Computed values

hybrid DFT (HSE06) predicts that trigonal Sn2MoS3Te3 (space group P3m1) (remark: doubtful: it includes the strain energy of another functional's geometry) has a heat of formation of -0.1 eV atom⁻¹.
SCAN+rVV10 predicts that tetragonal MgInCu (space group P4/nmm) (remark: doubtful: it includes the strain energy of another functional's geometry) has a heat of formation of -0.1 eV atom⁻¹.